Calculations on BiKTe2 in R-3m, No. 166 with a calculation of effective masses (r²SCAN on HSE06's structure, without spin-orbit coupling) yield a direction-averaged hole mass of 1.38 m_e, a lowest hole effective mass in any crystal direction of 0.94 m_e, a largest principal effective mass of holes of 19.5 m_e, a hole DOS mass of 8.58 m_e, an energy separation between the highest and second-highest valence bands at the VBM k-point of 0.48 eV and a minimum energy spacing between the highest and second-highest valence bands near the band edge of 0.09 eV.
Calculations on CuNa2O2 in Immm, No. 71 with r²SCAN yield a volume of 12.9 Å³/atom.
With r²SCAN+rVV10, we obtain for Ta3CuBa2O10 in P4/mmm, No. 123 a shear modulus of elasticity of 28 GPa and an elastic modulus (E) of 78 GPa.
Calculations on PbPtNa in Pnma, No. 62 with r²SCAN yield a net spin moment of 0.00 μ_B/atom.